Q: What does PBEsol on HSE06 geometries give for titanium replacing zirconium in baddeleyite (O₂Zr) (charge -1, spin 1/2, about C1 symmetry, nucleus: Zr with 7 O at 2.08 to 2.27 Å, 3.45 Å from the atom with the most spin) (remark: hardly checked against measurements for such a metal; the isotropic part is numerically unsure by about 3 MHz; the isotropic part lacks core polarization)?
A: The isotropic ⁹¹Zr hyperfine coupling a is -5.23 MHz.

Task: estimate the r²SCAN on HSE06 geometries result for aluminum replacing zirconium paired with silicon replacing hafnium in ordered Hf₀.₅Zr₀.₅O₂ in Pc (polar orthorhombic phase, Hf and Zr in alternate (001) planes, charge 0, spin 1/2, about C1 symmetry, nucleus: Zr with 7 O at 2.03 to 2.33 Å, 3.58 Å from the atom with the most spin) (remark: a lower, rearranged state exists; the isotropic part is numerically unsure by about 3 MHz; the isotropic part lacks core polarization; in a test radical the isotropic part was over 25% off the all-electron value).
Answer: isotropic ⁹¹Zr hyperfine coupling a 3.03 MHz